Simulation summary

formula, symmetry, system, functional, remark, result
marcasite-type RuSb2, Pnnm, "+2.4% biaxial strain in the (001) plane, other dimensions held", PET-MAD-S 1.6+D3(BJ) (machine-learned potential), -, strain energy Es 25.70 meV atom⁻¹; mean in-plane stress σ∥ (positive = tensile) 7.601 GPa
GaInNAs, P3m1, +2.4% biaxial strain in the (0001) plane, DFT-PBEsol, doubtful, strain energy Es 5.458 meV atom⁻¹
SnTiS4, P-3m1, +1.6% biaxial strain in the (0001) plane, PBE+D3(BJ), -, strain energy Es 4.591 meV atom⁻¹; mean in-plane stress σ∥ (positive = tensile) 2.465 GPa
Ti5CN4, Immm, -1.6% uniaxial strain along [001], GFN1-xTB (tight binding), -, strain energy Es 2.038 meV atom⁻¹; uniaxial stress (tension positive) -4.794 GPa